MoSe3TeTi in P3m1, arsenic incorporated on the selenium sublattice (site 2 of 3), 1 out of 12
functional: HSE06 hybrid DFT
remark: doubtful: it includes the strain energy of another functional's geometry
substitution energy: 1.46 eV

Fe2Co2Pd4AsP3 in Fmm2
functional: DFT (PBEsol)
enthalpy of formation: -0.58 eV/atom

Ca3Ga3PtSn2 in P31m, neutral tin vacancy defect, supercell of 27 atoms
functional: r²SCAN+SOC
electronic DOS in a window of about ±0.4 eV centered on the Fermi energy: 0.330 states/eV per atom

CP3Se3Y8 in R-3m, zirconium incorporated on the yttrium sublattice (6-fold site), 1 out of 16
functional: r2SCAN meta-GGA
lattice parameter a: 7.897 angstrom
c-axis lattice parameter: 19.82 angstrom
mean distance between the dopant and its 6 nearest neighbours: 2.760 angstrom
change in cell volume per atom: -1.201 %